| Crystal | System | Theory | Remark | Result |
|---|---|---|---|---|
| reaction CCCCC* → CCC* + C2* on Si-terminated MnP-type RhSi(011) (axes b < a < c) | - | harmonic transition-state theory on RPBE//rev-vdW-DF2 | a much lower path may exist | 200 °C forward rate constant, log10(k/s⁻¹) -7.5; 300 °C forward rate constant, log10(k/s⁻¹) -4.0; 400 °C forward rate constant, log10(k/s⁻¹) -1.4; 300 °C reverse rate constant per site at unit coverages, log10(k/s⁻¹) 3.1 |
| low-density a-InGaZnO4 model with ρ = 5.24 g·cm⁻³ | O atom (bonded to 2 Ga and 1 Zn; 3.02 Å from the defect) at an O vacancy holding two H (charge 0; as two H on metals; the missing O was bonded to 2 Ga and 1 Zn; nearest metals Ga at 1.7 Å, Ga at 1.9 Å, Zn at 3.4 Å, In at 3.9 Å and Ga at 4.1 Å) | LAK on r2SCAN geometries | such values missed their lab check; a learned potential made the glass | ¹⁷O C_Q 4.64 MHz |
| e + Si(SH)4 → SH + Si(SH)3+ + 2e (dissociative ionization, gas phase) | - | PBE0-D3(BJ)//ωB97X-D3(BJ) | not checked against measurements | reaction threshold energy from thermochemistry at 0 K 10.36 eV |
| an adlayer of CO on Ru(10-11) | 0.93 nm² cell | rev-vdW-DF2 | - | E_ads per adsorbate at 1.1 nm⁻² (average, negative = bound) -2.19 eV; E_ads per adsorbate at 4.3 nm⁻² (average, negative = bound) -2.05 eV; E_ads per adsorbate at 7.6 nm⁻² (average, negative = bound) -2.05 eV; E_ads per adsorbate at 9.7 nm⁻² (average, negative = bound) -2.03 eV; E_ads per adsorbate at 11.9 nm⁻² (average, negative = bound) -1.88 eV; E_ads per adsorbate at 15.1 nm⁻² (average, negative = bound) -1.62 eV |
| amorphous In-Ga-Zn-O (In:Ga:Zn = 3:1:2) | In atom (bonded to 6 O; 2.88 Å from the defect) at interstitial H (charge -1; as a hydroxyl; nearest metals Zn at 2.3 Å, Zn at 2.5 Å, In at 2.6 Å, In at 2.6 Å and In at 2.9 Å) | r2SCAN meta-GGA | not checked against measurements; a learned potential made the glass; it may ionize in a larger cell; metals trap two of the electrons, and in HSE06 such forms are almost never as stable as charge +1; without the cell's charged background, about 0.2 eV higher per unit of positive charge; with the core hole its sign may differ | In 1s binding energy shift in the initial-state approximation, relative to the In mean in the pristine film -0.16 eV; In 1s binding energy shift without final-state effects, relative to the same atom in the absence of the defect 0.21 eV |
| in-layer H interstitial defect in free-standing ML 1T-ZrS2 | - | r2SCAN+rVV10 with spin–orbit coupling | a shallow level, mostly set by the cell's size; depends on the cell's size; the same atoms are lower as another defect; one charge is never the lowest in HSE06 (negative U); such values missed their lab check | trap level E_t − E_v (0/+) 1.27 eV; trap depth E_c − E_t (0/+) 0.23 eV; (+1/0) transition level referenced to vacuum -5.49 eV |
| Cl substituting for Si at the coincidence interface of B20 CoSi(001) with Ta-terminated WC-type TaN(0001) | one solute atom per 1.54 nm², matched at 8:21 surface cells, rotated by 0°, TaN strained by -0.5% and -1.5% | GGA-PBEsol | the same calculation in r2SCAN missed its lab check; an idealized interface, with no sites tried inside the TaN; the interface was relaxed in a higher electronic state; the conductor would break within itself first | ΔW_sep per solute atom (Rice-Wang), solute on the CoSi fracture surface, negative for embrittlement -2.40 eV |
| the gas-phase dissociative ionization e⁻ + FeBr2(CO) → FeBr(CO)⁺ + Br + 2 e⁻ | - | CCSD(T)//ωB97X-D3(BJ) | not checked against measurements | reaction threshold energy from thermochemistry at 0 K 11.10 eV |
| gas-phase reaction Mn(MeCp)(CO)3 + H2O → Mn(OH)(CO)3 + MeCpH | - | transition-state theory on CCSD(T)//PBE0-D3(BJ) | not checked against measurements; the saddle lies below the separated products; a large T1 diagnostic; the barrier from the reactants' complex may be much higher | log10 of the effective first-order rate constant in s⁻¹ for 100 Pa of coreactant at 200 °C -21.4; log10 of the effective first-order rate constant in s⁻¹ for 100 Pa of coreactant at 300 °C -17.2; log10 of the effective first-order rate constant in s⁻¹ for 100 Pa of coreactant at 400 °C -14.2 |
| the gas-phase dissociation YBr2(NH2) → YBr2 + NH2 | - | ωB97M-V//ωB97X-D3(BJ) | not checked against measurements | 0 K bond dissociation energy 4.40 eV |
| amorphous In-Ga-Zn oxide (In:Ga:Zn = 1:2:1) | In atom (neighbours O at 2.04, 2.10, 2.15, 2.16 and 2.20 Å; nearest metal Ga at 3.01 Å; 3.77 Å from the defect) at an O vacancy (charge +1; the missing O was bonded to 1 Ga and 3 Zn; nearest metals Zn at 1.8 Å, Zn at 1.8 Å, Zn at 2.1 Å, Ga at 2.7 Å and In at 3.5 Å) | LAK on r2SCAN geometries | a learned potential made the glass; it may ionize in a larger cell; this form is never the stable one in HSE06 | s-orbital spin population in the atom's PAW sphere 0.003 electrons; p spin population ρ_p inside the atom's PAW sphere -0.001 electrons; d contribution to the atomic spin moment inside the PAW sphere 0.000 electrons |
| La-substituted Pbca Hf0.5Zr0.5O2 (antipolar orthorhombic), La/(all cations) = 6.25%, compensating O vacancy site fraction = 1.56% | clamped to the polar phase's (111) plane at -2% biaxial strain, in its own lowest orientation, one quasi-random Hf15Zr15La2O63 cell | DFT-LDA | not checked against measurements | relative energy with respect to the ferroelectric Pca2_1 film -6.2 meV per formula unit |
| cation-anion co-doped m-ZrO2 (P21/c), Gd on 6.25% of cation sites, F on 3.12% of anion sites | stress-free, one quasi-random Zr30Gd2O62F2 cell | DFT-LDA | not checked against measurements | smallest pseudocubic lattice constant 5.117 Å; intermediate pseudo-cubic cell parameter 5.192 Å; pseudocubic long-axis length 5.269 Å |
| attack of aqueous F⁻, accompanied by NH4⁺, that breaks the Si–Si bond of the Si cluster model Si(SiH3)(OH)2-SiH3 | 3 further explicit waters, etchant at 1 mol/L, its parts already together, associative path | B3LYP-D4/C-PCM | this method missed its lab check | rise in G at 25 °C evaluated between the same two points as the ωB97M-V barrier 65.5 kJ/mol |
| polar orthorhombic (Pca21) ZrO2 with Sc on 6.25% of the cation sites and compensating vacancies on 1.56% of the O sites | (111) film at -3% biaxial strain, one quasi-random Zr30Sc2O63 cell | r2SCAN+rVV10 | - | cell volume normalised by the number of cation sites 32.76 Å^3; mean polar off-site displacement of the anion sublattice from fluorite 0.288 Å; half the trace of the in-plane stress tensor (tensile positive) -12.5 GPa |
| Si(100)-(2×1):F with one F on each dimer atom | etch step (*Ge)SiF3 + HF(g) → *GeH + SiF4(g) (HF breaking the last Si-Ge back bond; once the site has reacted with 2 F2; Ge in place of two of the site's Si neighbours), 1.18 nm² cell | RPBE//r2SCAN+rVV10 | not checked against measurements | reactant adsorption energy before reaction (negative means binding) 0.12 eV |
| densified a-SiO2 | one Kr atom, at one cell's lowest site, centred 2.95 Å from the nearest atom of the undisturbed glass, closest contact Kr to O 3.03 Å, at rest | r2SCAN+rVV10 | the glass is a bond-switching model | Kr Bader charge 0.02 e; Δr_max of the host atoms 0.10 Å; strain energy stored in the glass 0.04 eV |
| amorphous Si3N4 with NH2 and NH surface densities of 4.3 and 4.3 nm⁻², respectively | C atom (in C7H6O; bonded to 3 C) of reacted benzaldehyde (inserted into a surface Si-N bond), coverage 0.86 per nm² | PBEsol ΔSCF on r2SCAN+rVV10 geometries | not checked against measurements; one small patch, and a learned potential made the glass; the surface is metastable, as it has a lower form; other products may be lower | core-level C 1s binding-energy shift (relative to C bonded to 3 C in gaseous benzaldehyde) -1.28 eV |
| Ir(111) with a quarter monolayer of O adsorbed at fcc hollows in a (2×2) pattern | N atom (bonded to 3 Ir of the surface) of adsorbed atomic N, coverage 0.98 per nm² | r2SCAN ΔSCF on r2SCAN+rVV10 geometries | - | N 1s BE (vs. E_F, one-point calibration to experiment) 397.12 eV |
| Zn-doped wurtzite Al0.75Sc0.25N with 12.5% cation substitution and compensating N vacancies on 4.17% of N sites | stress-free, one quasi-random Al30Sc12Zn6N46 cell, lowest unconstrained path found for polarization reversal in 48 formula units | HSE06 on r2SCAN+rVV10 geometries | not checked against measurements | polarisation switching barrier 52.8 meV per formula unit |
| clean tungsten (110) surface | ordered monolayer of the phosphonic acid C11H25O4P (R-PO(OH)2 → RPO3H* + ½ H2, R = 11-hydroxyundecyl), 4.72 molecules per nm², 1 per cell | rev-vdW-DF2 | this kind of calculation missed its lab check | SAM thickness (uncoated surface's top atom to molecules' top atom, H atoms excluded) 15.6 Å |
| gas-phase reaction Ta(N(CH3)2)5 → TaH(N(CH3)2)4 + CH3NCH2 | - | ωB97M-V//PBE0-D3(BJ) | not checked against measurements | Δ_rH(298 K) 156.6 kJ/mol |
| gaseous SOBr⁻ | triplet, anion of: bromooxosulfur | ωB97X-D3(BJ) | a ground state's spin is unsure | ω_harm (mode 1 of 4, numbered by increasing wavenumber) 70 cm^-1; ω_harm (mode 2 of 4, numbered by increasing wavenumber) 70 cm^-1; ω_harm (mode 3 of 4, numbered by increasing wavenumber) 106 cm^-1; ω_harm (mode 4 of 4, numbered by increasing wavenumber) 1155 cm^-1 |
| polar orthorhombic (Pca21) ZrO2 with Ge on 6.25% of the cation sites | (111) film at -1% biaxial strain, one quasi-random Zr30Ge2O64 cell | HSE06 on r2SCAN+rVV10 geometries | not checked against measurements | calculated band gap (counting any defect levels) 5.44 eV |